Calculated properties

We ran PET-OMAD-S (machine-learned potential) on InSc2Zr (P4/mmm) (+2% (001) biaxial strain) (remark: doubtful: it relaxed to a cell whose proportions differ from the given one's by over 8%) and found that its wavenumber of the lowest-lying optical phonon at the Brillouin zone centre (negative if imaginary) is 97.80 cm^-1. We ran PET-OMat-S+D3(BJ) (machine-learned potential) on CsZnP (P63/mmc) and found that its wavenumber of the lowest-lying optical phonon at the Brillouin zone centre (negative if imaginary) is 35.53 cm^-1. When HgMgYZn2 (I-4m2) is calculated with HSE06 (remark: doubtful: the cell is unstable against strain in DFT), the elastic stiffness c11 is 55.16 GPa, the elastic stiffness c12 is 83.87 GPa, the elastic stiffness c13 is 51.06 GPa, the elastic stiffness c33 is 100.9 GPa and the elastic stiffness c44 is 39.21 GPa. We ran HSE06 on GaAl4As4Bi (I-4m2) and found that its calculated direct gap Eg,dir is 1.218 eV.